First-principles data

MoO3 (molybdic oxide) (P6_3/m, No. 176) was studied in r2SCAN meta-GGA, where its average Bader charge of Mo equals 2.78 e and its average Bader charge of O equals -0.93 e.
Cs2KLuF6 (I4/m, No. 87) was studied in r2SCAN meta-GGA, where its average Bader charge of Cs equals 0.92 e, its average Bader charge of K equals 0.89 e, its average Bader charge of Lu equals 2.32 e and its average Bader charge of F equals -0.84 e.